PtAu (Pmmn); HSE06 hybrid DFT (remark: doubtful: it includes the strain energy of another functional's geometry); ΔE relative to the CuPt-type structure 35.14 meV/atom
AgPd (P-6m2, hexagonal); MACE-MPA-0 (machine-learned potential); ΔE relative to the CuPt-type structure 4.77 meV/atom
PdPt (P-6m2, hexagonal); PET-MAD-S 1.6 (machine-learned potential); ΔE relative to the CuPt-type structure 40.58 meV/atom